gasparite-(La) (LaAsO4): theory against experiment

Formation energy
- calculated, HSE06: -2.489 eV/atom
- calculated, r2SCAN: -2.608 eV/atom
- calculated, r²SCAN+rVV10: -2.662 eV/atom
- calculated, MACE-MPA-0 (machine-learned potential): -2.549 eV/atom
- calculated, PBEsol: -2.438 eV/atom
- experiment: -1556.9 kJ/mol, or -2.6894 eV/atom (formation enthalpy, 298 K)